Formula & Space group & Case & Theory & Result \\
\hline
Au3PdCu2Ca6 & #65 & - & SevenNet-0 (machine-learned potential) & bulk modulus B 47 GPa \\
AuPd8 & #139 & (100) surface plane, 4.1 Å film & DFT-r2SCAN & mean nearest-neighbor separation 2.663 Å; film thickness t from the outermost nuclear positions 2.635 Å; shortest interatomic distance d_min 2.607 Å \\